MnAlCl₅ (space group C2/c, No. 15) / r²SCAN+SOC / orbital moments (spins along b, Mn): 0.005 μB / orbital moments (spins along [1 0 0.44], Mn): 0.005 μB
AgCrTaS₄ (space group Imma, No. 74) / r²SCAN+SOC / orbital moments (spins along c, Ta): -0.053 μB / orbital moments (spins along b, Ta): -0.050 μB
GdI₃·9H₂O (space group Pmmn, No. 59) / r²SCAN+SOC / orbital moments (spins along b, Gd): 0.013 μB / orbital moments (spins along c, Gd): 0.013 μB
Co₃Ir (space group Cmmm, No. 65) / r²SCAN+SOC / orbital moments (spins along b, Ir): 0.108 μB / orbital moments (spins along a, Ir): 0.099 μB
TiFeRhGe (space group F-43m, No. 216) / r²SCAN+SOC / orbital moments (spins along c, Fe): 0.027 μB / orbital moments (spins along c, Rh): 0.012 μB / orbital moments (spins along a, Fe): 0.029 μB
CoRh₂Pd (space group R3m, No. 160) / r²SCAN+SOC / orbital moments (spins along c, Pd): 0.016 μB / orbital moments (spins along a, Co): 0.082 μB / orbital moments (spins along a, Pd): 0.017 μB
Cr2ZnC (space group P63/mmc) / r²SCAN+SOC / orbital moments (spins along a, Cr): -0.013 μB / orbital moments (spins along c, Cr): -0.005 μB
KMnAs (space group P4/nmm, No. 129) / r²SCAN+SOC / orbital moments (spins along c, Mn): 0.017 μB / orbital moments (spins along a, Mn): 0.013 μB
MnRhAs (space group P-62m, No. 189) / r²SCAN+SOC / orbital moments (spins along c, Mn): 0.016 μB / orbital moments (spins along a, Mn): 0.015 μB
MnGeTe4 (space group P2/m) / r²SCAN+SOC / orbital moments (spins along [1 0 0.17], Mn): 0.063 μB
La₂TiCo₁₆ (space group R3m, No. 160) / r²SCAN+SOC / orbital moments (spins along a, Ti): -0.026 μB
ZrMnAu₆ (space group C2/m, No. 12) / r²SCAN+SOC / orbital moments (spins along [0.58 0 1], Mn): -0.002 μB / orbital moments (spins along [4 0 −1], Mn): -0.003 μB
Mn2FeAl (space group Pmmm) / r²SCAN+SOC / orbital moments (spins along a, Fe): 0.048 μB / orbital moments (spins along c, Fe): 0.043 μB
Ni₆PdPt₂ (space group P4₂/mnm, No. 136) / r²SCAN+SOC / orbital moments (spins along c, Pd): 0.015 μB / orbital moments (spins along a, Pd): 0.010 μB
Sr₂Mn(BO₃)₂ (space group R-3m, No. 166) / r²SCAN+SOC / orbital moments (spins along [1 2 −3], Mn): 0.002 μB / orbital moments (spins along a, Mn): 0.002 μB
TiFeAl₂ (space group P4/mmm, No. 123) / r²SCAN+SOC / orbital moments (spins along c, Fe): 0.063 μB / orbital moments (spins along c, Al): -0.001 μB / orbital moments (spins along a, Fe): 0.066 μB / orbital moments (spins along a, Al): -0.002 μB